Computed values

low-density amorphous InGaZnO4 (5.24 g/cm³), In atom (neighbours O at 2.10, 2.14, 2.18, 2.20, 2.22 and 2.28 Å; nearest metal Ga at 2.86 Å; 4.01 Å from the defect) at an O vacancy (charge +1; the missing O was bonded to 2 In and 1 Ga; nearest metals In at 2.4 Å, In at 2.5 Å, Ga at 3.1 Å, Ga at 3.1 Å and In at 3.5 Å) by DFT-r2SCAN (remark: a learned potential made the glass; this form is never the stable one in HSE06) -> net s spin on the atom (in its PAW sphere) 0.005 electrons, net p spin on the atom (in its PAW sphere) 0.003 electrons, net d spin on the atom (in its PAW sphere) 0.001 electrons